## acac_ad + NH3_ad → Hacac_ad + NH2_ad on the (10-11) surface of Ru, Hacac: acetylacetone (enol), acac: acetylacetonate
harmonic transition-state theory on r²SCAN+rVV10//rev-vdW-DF2 results
remark: the same calculation in rev-vdW-DF2 missed its lab check on barriers
log10 of the forward rate constant in site⁻¹ s⁻¹ at 200 °C and unit coverages: -1.0
log10 of the forward rate constant in site⁻¹ s⁻¹ at 300 °C and unit coverages: 1.3
log10 of the forward rate constant in site⁻¹ s⁻¹ at 400 °C and unit coverages: 2.9
log10 of the reverse rate constant in s⁻¹ at 300 °C, per site at unit coverages: 6.4

## the reaction CHCN* → CH* + CN* on Mo(110)
harmonic transition-state theory on RPBE//rev-vdW-DF2 results
lg(k_fwd/s⁻¹) at 200 °C: 8.9
lg(k_fwd/s⁻¹) at 300 °C: 9.7
lg(k_fwd/s⁻¹) at 400 °C: 10.3
log10 of the reverse rate constant in s⁻¹ at 300 °C, per site at unit coverages: 0.7